Computed values

Crystal, Space group, Functional, Result
Hf2GeN, P63/mmc, r²SCAN, real relative permittivity (n² − k²) at 633 nm -3.0; imaginary part of the dielectric function at 633 nm 17
Cr2Si2O7, C2/m, r2SCAN+U, elastic shear modulus 90.0 GPa; modulus of elasticity in tension 234 GPa; Poisson coefficient 0.30; ρ_calc 3.92 g cm⁻³; bulk modulus 192 GPa; universal anisotropy factor AU 0.49